Simulation summary

| compound | system | theory | remark | result |
|---|---|---|---|---|
| conversion of HCl and Al(OH)2(NH2)(H2O) to NH3 and AlCl(OH)2(H2O) in an aqueous medium | 1 M undissociated species in pure water, implicit solvent only | LC-ωPBE-D3(BJ)/SMD//B3LYP-D4 | checked against only a few measurements | Gibbs energy of reaction at 25 °C -8.8 kJ/mol |
| reaction Si(OH)$_{2}$(NH$_{2}$)(N(SiH$_{3}$)$_{2}$) + H$_{2}$O$_{2}$ = Si(OH)$_{2}$(NH$_{2}$)(OOH) + SiH$_{3}$(NHSiH$_{3}$) (aqueous, as written) | undissociated solutes at 1 mol L⁻¹ in pure water, no explicit solvent molecules | PBE0-D3(BJ)/SMD//B3LYP-D4 | checked against only a few measurements | Gibbs energy of reaction at 25 °C -16.1 kJ/mol |
| solution-phase reaction S(O)$_{2}$(OH)(OOH) + SiH$_{2}$(OH)(PH$_{2}$) → H$_{2}$SO$_{4}$ + SiH$_{2}$(OH)(OPH$_{2}$) (solvent: water) | undissociated solutes at 1 mol L⁻¹ in pure water, no explicit solvent molecules | LC-ωPBE-D3(BJ)/SMD//B3LYP-D4 | checked against only a few measurements | Gibbs energy of reaction at 25 °C -415.5 kJ/mol |
| formation of InFCl2(H2O) and In(OH)3(H2O) from HF and In(OH)2(OInCl2(H2O))(H2O) in aqueous solution | 1 M undissociated species in pure water, implicit solvent only | DLPNO-CCSD(T)/CBS//B3LYP-D4 plus ωB97M-V/SMD solvation | checked against only a few measurements; the continuum hydrates HF too weakly | Gibbs energy of reaction at 25 °C 8.6 kJ/mol |
| solution-phase reaction HF + Zr(OH)$_{3}$(OSiF$_{3}$) → SiF$_{4}$ + Zr(OH)$_{4}$ (solvent: water) | undissociated solutes at 1 mol L⁻¹ in pure water, no explicit solvent molecules | PBE0-D3(BJ)/SMD//B3LYP-D4 | checked against only a few measurements; the continuum hydrates HF too weakly | Gibbs energy of reaction at 25 °C 15.0 kJ/mol |
| the aqueous reaction HF + Si(OH)2(OSiH3)(CH2CH2CH2NH2) → SiF(OH)2(CH2CH2CH2NH2) + SiH3(OH) | undissociated molecules at 1 mol/L in pure water, no explicit solvent | DLPNO-CCSD(T)/CBS//B3LYP-D4 plus ωB97M-V/SMD solvation | checked against only a few measurements; the continuum hydrates HF too weakly | Gibbs energy of reaction at 25 °C -32.1 kJ/mol |
| aqueous reaction Si(NH2)3(NHSi(OH)3) + H3PO4 → Si(NH2)4 + Si(OH)3(OP(O)(OH)2) | undissociated solutes at 1 mol L⁻¹ in pure water, no explicit solvent molecules | ωB97M-V/SMD//B3LYP-D4 | checked against only a few measurements | Gibbs energy of reaction at 25 °C -25.2 kJ/mol; electronic energy of reaction -20.4 kJ/mol |
| the aqueous reaction H3PO4 + Si(OH)3(OIn(OH)2(H2O)) → P(O)(OH)2(OIn(OH)2(H2O)) + Si(OH)4 | undissociated molecules at 1 mol/L in pure water, no explicit solvent | r²SCAN-D4/SMD//B3LYP-D4 | checked against only a few measurements | Gibbs energy of reaction at 25 °C -33.1 kJ/mol |